First-principles data

r2SCAN+rVV10//rev-vdW-DF2 gives the fragmentation of adsorbed Mo(PF3)4 into Mo(PF3)3 and PF3 adspecies on Si-terminated Mo3Si(110) (remark: the same calculation in rev-vdW-DF2 missed its lab check) a forward barrier E_a,fwd, referenced to the adsorbed reactant of 1.13 eV.
PBEsol + Boltzmann transport with a constant relaxation time predicts that PbTaS2 (space group #194) (r2SCAN-relaxed structure) (remark: the same calculation in r2SCAN missed its lab check on Hall coefficients for a constant mean free path; may not be converged; so anisotropic that a polycrystal's value can lie far from the mean) has an initial slope dρ_H/dB of the ordinary Hall resistivity for B ∥ a at 295 K (negative if electron-like) of 2.52 ×10⁻¹⁰ m³/C, an ordinary weak-field Hall coefficient at 295 K with the field along the c axis (negative for electron-like carriers) of 0.358 ×10⁻¹⁰ m³/C and a direction-averaged initial slope dρ_H/dB of the ordinary Hall resistivity at 295 K (negative if electron-like) of 1.80 ×10⁻¹⁰ m³/C.
r2SCAN+rVV10 gives the hydroxylated anatase TiO2(001) surface bearing 4.7 terminal OH/nm², after 1.6 OH/nm² were substituted by Cl (cell area 1.28 nm²) (remark: from a provisional projection) an average Ti-O back-bond ICOHP before surface modification (bonds that stay intact, surface Ti that receives 1 added Cl) of -4.66 eV and a mean ICOHP of the intact Ti–O back bonds after modification, for surface Ti bonded to 1 added Cl of -4.89 eV.
PBE0-D3(BJ)//ωB97X-D3(BJ) predicts that gas-phase negative ion formation via e⁻ + WH2Cl2 → WHCl2 + H⁻ (remark: not checked against measurements) has a minimum energy thermochemically required for the reaction at 0 K of 2.23 eV.
transition-state theory on HSE06-D3(BJ)//r2SCAN+rVV10 predicts that the reaction OH* + aniline → NHPh* + H2O on β-Si3N4(0001) with 6.0 OH and 6.0 NH per nm² (1.50 nm² cell, gas at 10 Pa) (remark: r2SCAN+rVV10 missed its lab check on sticking probabilities; the slab has a lower form) has an Arrhenius activation energy E_a with the adsorbed state as initial state, T = 250 °C of 2.58 eV, a log10 k_fwd (k_fwd in s⁻¹, adsorbed reactant) at 250 °C of -13.2, a log10(k_−1/s⁻¹) for the reverse step at 250 °C of -3.5 and a base-10 logarithm of the reactive sticking coefficient, 250 °C of -23.4.
CCSD(T)//PBE0-D3(BJ) gives the gas-phase reaction LaCp2Et → LaCp2 + Et (remark: not checked against measurements; a large T1 diagnostic) a BDE_298 of 262.8 kJ/mol.
r2SCAN+rVV10 predicts that an N atom (bonded to 2 C and Hf; one of 3 alike) of gaseous (cyclopentadienyl)tris(dimethylamido)hafnium (HfCp(NMe2)3) (single molecule in vacuum) has a N–C bond length of 1.45 Å and a N–Hf bond length of 2.04 Å.
PBEsol + transition-state theory with r2SCAN vibrations gives the Ru vacancy on hcp Ru(10-12) (ideal cut, lowest-energy termination) (remark: the same calculation in r2SCAN missed its lab check on pure metals' adatoms) a log10 of the surface-defect hopping diffusivity in cm²/s at 300 °C, parallel to [010] of -13.5, a log10 surface mass diffusivity δD [cm³/s], [010] direction, 100 °C of -38.7, a log10 surface mass diffusivity δD [cm³/s], [010] direction, 300 °C of -28.7 and a log10 surface mass diffusivity δD [cm³/s], [010] direction, 400 °C of -26.0.